First-principles data

We ran DFT-HSE06 on Mg2Cd2HgTe5 (space group Cm) and found that its calculated lowest direct bandgap is 1.750 eV.
We ran DFT-HSE06 on TiSiC2 (space group R3m) and found that its calculated lowest direct bandgap is 2.238 eV.
We ran mBJ on BaGeS2O8 (space group R-3m) and found that its calculated lowest direct bandgap is 5.294 eV.
We ran r2SCAN50 on In3VO7 (space group R3m) and found that its calculated lowest direct bandgap is 7.708 eV.
We ran rVV10 on C6H8N2 (space group P21/c) (at 4.5 GPa) and found that its calculated lowest direct bandgap is 2.342 eV.
We ran DFT-PBEsol on Rb2InH5 (space group P4/mmm) and found that its calculated lowest direct bandgap is 1.591 eV.
We ran DFT-HSE06 on Mg2AgF5 (space group Cmcm) ((001) biaxial strain, ε = +2%) and found that its calculated lowest direct bandgap is 4.331 eV, its E(ε) − E(0) is 3.968 meV/atom and its average in-plane stress (tensile positive) is 2.463 GPa.
When CoMnF6 (space group R-3) is calculated with DFT-HSE06, the calculated lowest direct bandgap is 2.229 eV and the largest single-site spin moment (m_max) is 2.918 μB.
We ran DFT-r2SCAN on YLuCu2Te4 (space group P2/m) and found that its calculated lowest direct bandgap is 0.891 eV.
When CuAgAs2O4 (space group P1) is calculated with GW (G0W0@PBEsol), the calculated lowest direct bandgap is 3.296 eV.
We ran BLYP on PbCd3S2Se2 (space group R3m) and found that its calculated lowest direct bandgap is 1.204 eV.
When chalcopyrite CdGeP2 (space group I-42d) ((110) biaxial strain, ε = +0.8%) is calculated with DFT-r2SCAN, the calculated lowest direct bandgap is 1.171 eV. Measurements on unstrained CdGeP2 (chalcopyrite, I-42d) find a band gap of 1.72 eV.
When Mg2LaTaO6 (space group R-3) is calculated with DFT-HSE06, the calculated lowest direct bandgap is 5.950 eV and the median of the optical transition energies is 10.53 eV.
We ran HSE06+D3(BJ) on Te (space group P41) and found that its calculated lowest direct bandgap is 1.070 eV. When Te (hexagonal, P3121) is measured, the band gap is 0.33 eV.
When MgPbHg6Se8 (space group Pm) is calculated with DFT-PBEsol (remark: doubtful: the gap is so narrow that the bands may be crossed or inverted), the calculated lowest direct bandgap is 0.502 eV.
We ran DFT (LDA) on MgPb3Se2Te2 (space group Cmm2) and found that its calculated lowest direct bandgap is 0.555 eV.